Computed values

m-HfO₂, H–C defect pair (Hᵢ–C_O), charge -1, on the O site with 4 Hf at 2.14 to 2.25 Å
functional: DFT (r2SCAN)
remark: such values missed their lab check, which had only other elements; the frozen core may make Hf's shifts 10 to 20% too large
initial-state Hf 4f core-level binding energy shift relative to the pristine crystal for an atom 2.1 Å from the defect center: -0.65 eV
initial-state Hf 4f core-level binding energy shift relative to the pristine crystal for an atom 2.2 Å from the defect center: -0.53 eV
initial-state Hf 4f core-level binding energy shift relative to the pristine crystal for an atom 2.3 Å from the defect center: -0.60 eV
initial-state Hf 4f core-level binding energy shift relative to the pristine crystal for an atom 2.7 Å from the defect center: -0.47 eV